Computed values

At the LAK on r2SCAN geometries level, an O atom (neighbours Zn at 1.94 Å (which has 4 O), Zn at 1.94 Å (3 O), In at 2.28 Å (5 O), In at 2.35 Å (6 O); 2.55 Å from the defect) at an O vacancy (charge +1; the missing O was bonded to 4 Zn; nearest metals Zn at 1.9 Å, Zn at 1.9 Å, Zn at 2.0 Å, Zn at 2.4 Å and Zn at 3.4 Å) in a-InZnO (In:Zn = 1:2) (remark: a learned potential made the glass; it may ionize in a larger cell; this form is never the stable one in HSE06) shows a s-like net spin within the atom's PAW radius of 0.005 electrons and an atomic p spin population (PAW sphere) of 0.051 electrons.
According to r2SCAN+rVV10, one Ar atom in amorphous TiO2 (at one cell's bottleneck, in a ring of 5 Ti and 5 O atoms, centred 1.46 Å from the nearest atom of the undisturbed glass, closest contact Ar to O 2.40 Å) (remark: not checked against measurements; a learned potential made the glass; bonds of the glass change; a lower path may be missing) has a permeation energy barrier ΔE_perm (top of the easiest pathway through the glass, with the free gas as zero) of 4.32 eV, an energy barrier for diffusion along the easiest path through the glass (highest point minus lowest-energy site) of 3.28 eV and a zero-point contribution to the permeation barrier of 0.04 eV.
According to r2SCAN on r2SCAN+rVV10 geometries, a Cl atom (in Cl3HHfLaO2; bonded to Hf and La) of the adsorbed product of the step La-O-H* + HfCl4 → La-O-HfCl3* + HCl (earlier: LaCp3 binds at O-H and loses Cp as CpH, then H2O replaces the grafted group's Cp with OH, releasing CpH (twice)) on α-cristobalite SiO2(101) with 4.9 single silanols per nm² (coverage 0.61 per nm²) (remark: the product may have lower forms) has a Bader effective charge of chlorine in the ground state of -0.69 e, a Bader charge of Cl with the core hole (hole charge included) of 0.06 e and a number of electrons gained by the adsorbate on core-hole formation from Bader analysis, which overestimates the charge transfer of 0.13.
At the r2SCAN+rVV10 level, perovskite SrTiO3 with 1 Hf for Ti in 4 formula units ((001) film clamped to the lattice of SrVO3, space group P4) (remark: not checked against measurements; for one orientation of the dopants) shows an average Sr–ligand bond length of 2.681 Å, a smallest nearest-neighbor distance around Sr of 2.521 Å, a CN_eff(Sr) of 10.2, a maximum atomic displacement of Sr relative to its ideal position of 0.12 Å, an average Hf–ligand bond length of 2.043 Å and a smallest nearest-neighbor distance around Hf of 2.024 Å.
At the r2SCAN ΔSCF on r2SCAN+rVV10 geometries level, a Cl atom (bonded to Al, and to Al of the surface) of intact adsorbed AlMe2Cl on clean Al(111) surface (coverage 0.91 per nm²) (remark: not checked against measurements) shows a core-level Cl 2p3/2 binding-energy shift (relative to Cl bonded to Al in gaseous AlMe2Cl, after adding the adsorbate-free surface's work function) of -2.03 eV, an initial-state part of the Cl 2p3/2 shift (relative to Cl bonded to Al in gaseous AlMe2Cl, after adding the adsorbate-free surface's work function) of 0.67 eV and a final-state (screening) part of the Cl 2p3/2 shift (relative to Cl bonded to Al in gaseous AlMe2Cl, after adding the adsorbate-free surface's work function) of -2.70 eV.
According to optB88-vdW//rev-vdW-DF2, the reaction Mo(OH)* + H* → Mo* + H2O* on Mo/Si-terminated tetragonal MoSi2(110) (remark: the same calculation in rev-vdW-DF2 missed its lab check; the saddle is only one stage's, and another may be higher; DFT didn't follow the whole path) has an Ea relative to separately adsorbed reactants of 1.48 eV.
According to r2SCAN+rVV10, a free-standing (011) slab of polar orthorhombic (Pca21) ZrO2 with 8 cation layers (polar axis c, with 1 × (OH⁻ added on the positive face and H⁺ added on the negative face) per 38 Å² cell) (remark: not checked against measurements; sensitive to the arrangement of H; the k-mesh can miss a band edge) has an electron affinity E_vac − EC (bulk EC, surface with positive bound polarization charge) of 2.88 eV and an electron affinity (EA) based on the bulk conduction band edge, on the face with negative polarisation charge of 1.73 eV.
According to CCSD(T)//ωB97X-D3(BJ), the gas-phase ion-pair formation e⁻ + NEt → CH3CHN⁺ (rearranged) + H⁻ + e⁻ (parent molecule: ethylnitrene) (remark: not checked against measurements) has a 0 K thermochemical threshold energy of 7.00 eV.
At the r2SCAN with semicore states level, an O atom (bonded to 1 In and 3 Zn at 1.90 to 2.30 Å) in a-InZnO (In:Zn = 1:5) (defect-free, quenched sample 1) (remark: such values missed their lab check; a learned potential made the glass) shows a ¹⁷O NMR quadrupolar coupling parameter C_Q of -2.03 MHz.
According to PBE0-D3(BJ) on r2SCAN+rVV10 geometries, the reaction Al-N + H2O → Al-OH + H-N of one molecule with one Al-N bond in Al3O3N (amorphous) (at one 1.78 Å bond picked as typical, with the attacked Al bonded to 2 O and 2 N, and the leaving N to 4 Al at angles of 94°, 110° and 116° to the bond) (remark: not checked against measurements; a learned potential made the glass; other bonds change too; the search is unsure in glasses with a metal) has a pre-reaction complex (PRC) formation energy from the free gas molecule and the empty glass host of 0.34 eV.
According to r2SCAN+rVV10, an unsupported (-111) nanosheet comprising 5 cationic layers of m-Hf0.5Zr0.5O2 (P21/c) (Hf and Zr in alternate planes, with 2 H2O taken up on each face per 44 Å² cell) (remark: not checked against measurements; sensitive to the arrangement of H) has a percent change in the distance between cation planes 1 and 2 with respect to the bulk (counting from the side with the higher vacuum level) of 0.2 %, a percent change in the distance between cation planes 2 and 3 with respect to the bulk (counting from the side with the higher vacuum level) of 0.4 %, a percent change in the distance between cation planes 3 and 4 with respect to the bulk (counting from the side with the higher vacuum level) of 0.4 % and a percent change in the distance between cation planes 4 and 5 with respect to the bulk (counting from the side with the higher vacuum level) of 0.1 %.
At the HSE06 on r2SCAN geometries level, 1/6[11-2](111) slip in cubic silicon in No. 227 (in the glide set, with 10×10²⁰ free holes per cm³) (remark: not checked against measurements) shows an unstable stacking energy, atoms relaxed only perpendicular to the fault plane of 1588 mJ/m² and a generalized stacking fault energy (GSFE) at the end of the slip path, relaxed only normal to the fault plane of 39.6 mJ/m².
According to PBEsol, orthorhombic LaNiSn in No. 62 (r2SCAN structure, axes b < c < a) has a ρλ along the a axis at constant λ of 18.2 ×10⁻¹⁶ Ω m², a b-axis ρ₀λ figure of merit in the constant-mean-free-path approximation of 20.8 ×10⁻¹⁶ Ω m², a ρ₀λ product along c (constant mean free path approximation) of 28.7 ×10⁻¹⁶ Ω m² and a resistivity-mean free path product ρλ in the constant-λ approximation (from the orientationally averaged conductivity) of 21.8 ×10⁻¹⁶ Ω m².
According to ωB97X-D3(BJ), the transition state of the gas-phase reaction Hf(CH3)2Cp2 + cyclo[NHSiH2NHSiH2] → Hf(NHSiH2NHSiH2CH3)(CH3)Cp2 (singlet path; second reactant: a molecular model of a silazane ring of two Si; surface modeled: silicon nitride) has a forming Si–C bond length of 2.38 Å and a forming-bond Si-C Mayer BO of 0.41.
According to r2SCAN+rVV10, a 5-atom Au cluster on Ti(0001) (lowest form found, unreacted with the surface) (remark: this method missed its lab check; the slab's magnetism may be an artefact) has an island binding energy per atom with respect to well-separated adatoms (> 0 if bound) of 0.12 eV, an E_detach (one atom to an isolated adatom) of 0.16 eV, an energy per atom relative to the bulk metal of -0.73 eV, a per-atom atomization energy of the supported cluster, to free atoms and the bare surface of 4.55 eV and an energy to split into supported clusters of 3 and 2 atoms of 0.20 eV.
According to DD-RSH-CAM + a hydrogenic model with r2SCAN's band mass, In-site Ge (Ge_In) in indium nitride (remark: an unsure finite-size correction; this method missed its lab check) has a trap level Et − Ev (1+/0) of 0.68 eV and a trap depth Ec − Et (1+/0) of 0.00 eV.